DFT results

Task: estimate the DFT-r2SCAN result for Rh2Zn5 in R-3m, #166 (remark: the crystal is unstable).
Answer: decomposition energy for Zn(s) release -0.04 eV per Zn atom